DFT results

[ωB97M-V//ωB97X-D3(BJ)] gaseous YCl3(NCMe), name: (acetonitrile)trichloroyttrium: C 2p weight in the excess-electron MO of the relaxed anion = 36 %, N 2p weight in the excess-electron MO of the relaxed anion = 33 %, C 2s weight in the excess-electron MO of the relaxed anion = 11 %, Y 4d weight in the excess-electron MO of the relaxed anion = 6 %, H 1s weight in the excess-electron MO of the relaxed anion = 4 %, fraction of the relaxed anion's excess-electron orbital outside the occupied free-atom shells = 8 %
[ωB97M-V//ωB97X-D3(BJ)] gaseous Ru(cod)(CO)2, name: dicarbonyl(1,5-cyclooctadiene)ruthenium: C 2p weight in the excess-electron MO of the relaxed anion = 56 %, Ru 4d weight in the excess-electron MO of the relaxed anion = 16 %, O 2p weight in the excess-electron MO of the relaxed anion = 12 %, fraction of the relaxed anion's excess-electron orbital outside the occupied free-atom shells = 5 %, root-mean-square radius of the excess electron's orbital at the optimized anion geometry = 2.3 Å
[ωB97M-V//ωB97X-D3(BJ)] gaseous Ni(CO)2(PMe3), name: dicarbonyl(trimethylphosphine)nickel: C 2p weight in the excess-electron MO of the relaxed anion = 54 %, O 2p weight in the excess-electron MO of the relaxed anion = 18 %, P 3p weight in the excess-electron MO of the relaxed anion = 8 %, fraction of the relaxed anion's excess-electron orbital outside the occupied free-atom shells = 17 %, root-mean-square radius of the excess electron's orbital at the optimized anion geometry = 2.5 Å
[ωB97M-V//ωB97X-D3(BJ)] gaseous CHI2, name: diiodomethyl radical: C 2p weight in the excess-electron MO of the relaxed anion = 47 %, I 5p weight in the excess-electron MO of the relaxed anion = 33 %, C 2s weight in the excess-electron MO of the relaxed anion = 16 %, root-mean-square radius of the excess electron's orbital at the optimized anion geometry = 2.0 Å